Pca2_1 HfO₂ (001) slab in vacuum (6 cation layers), polar axis along c, 1×2 supercell (52 Å²) with 2 OH⁻ adsorbed on the positive surface and 2 H⁺ on the negative surface, 2 In substituting for Hf and 1 oxygen vacancy, dopants in the outermost cation layer of the negative polar surface | LDA on r2SCAN+rVV10 geometries (remark: the same calculation in r2SCAN+rVV10 missed its lab check) | segregation energy from the film's middle (negative if favorable) -0.550 eV per In